With DFT-r2SCAN, we obtain for Zn₂Au₃Ag (Cmmm) an unscreened plasma energy of the conduction electrons of 8.23 eV, a lowest of the three principal unscreened plasma energies of 7.78 eV, a −ε′/ε″ (633 nm) of 2.4, an opaque-surface solar absorptance α_sol of 17 %, a VLT (10 nm film) of 39 % and a width of the hyperbolic frequency range of 0.00 eV.

Calculations on AgCoZr₄ (P4/mcc) with DFT-r2SCAN yield an unscreened plasma energy of the conduction electrons of 2.14 eV, an energy of the lowest plasmon mode of 15.55 eV, a −ε′/ε″ (633 nm) of 0.35, an opaque-surface solar absorptance α_sol of 36 %, a VLT (10 nm film) of 26 % and a width of the hyperbolic frequency range of 0.00 eV.

Calculations on Ir₃Zr (P6₃/mmc) with DFT-r2SCAN yield an unscreened plasma energy of the conduction electrons of 5.36 eV, a lowest of the three principal unscreened plasma energies of 5.21 eV, an energy of the lowest plasmon mode of 13.36 eV, an opaque-surface solar absorptance α_sol of 40 %, a VLT (10 nm film) of 18 % and a width of the hyperbolic frequency range of 0.00 eV.

With DFT-r2SCAN, we obtain for Mg6ZnIn (P-6m2) an unscreened plasma energy of the conduction electrons of 6.16 eV, a lowest of the three principal unscreened plasma energies of 5.90 eV, an energy of the lowest plasmon mode of 11.40 eV, a −ε′/ε″ (633 nm) of 1.6, an opaque-surface solar absorptance α_sol of 15 % and a VLT (10 nm film) of 16 %.

With DFT-r2SCAN, we obtain for MgIn2Sn (P4/mmm) an unscreened plasma energy of the conduction electrons of 9.08 eV, a lowest of the three principal unscreened plasma energies of 8.69 eV, an energy of the lowest plasmon mode of 11.77 eV, a −ε′/ε″ (633 nm) of 1.5, an opaque-surface solar absorptance α_sol of 13 % and a VLT (10 nm film) of 13 %.

Calculations on B2 ZnTm with DFT-r2SCAN yield an unscreened plasma energy of the conduction electrons of 4.84 eV, an energy of the lowest plasmon mode of 13.34 eV, an opaque-surface solar absorptance α_sol of 46 %, a VLT (10 nm film) of 25 % and a mean imaginary part of the interband dielectric function from 800 to 2500 nm of 13.

Calculations on Au2Ga2Sn (P63/mmc) with DFT-r2SCAN yield an unscreened plasma energy of the conduction electrons of 6.50 eV, a lowest of the three principal unscreened plasma energies of 4.68 eV, an energy of the lowest plasmon mode of 13.59 eV, a −ε′/ε″ (633 nm) of 0.57, an opaque-surface solar absorptance α_sol of 25 % and a VLT (10 nm film) of 13 %.

With r²SCAN+rVV10, we obtain for SrSb₃ (C2/m) an unscreened plasma energy of the conduction electrons of 2.05 eV, a lowest of the three principal unscreened plasma energies of 1.31 eV, an energy of the lowest plasmon mode of 13.67 eV, an opaque-surface solar absorptance α_sol of 54 %, a VLT (10 nm film) of 19 % and a width of the hyperbolic frequency range of 0.00 eV.